Calculated properties

crystal	symmetry	method	remark	mixing energy relative to BN and BAs in the P63mc structure [meV per atom]
B6As5N	P31m, No. 157	DFT (LDA)	doubtful: it includes the strain energy of another functional's geometry	199.3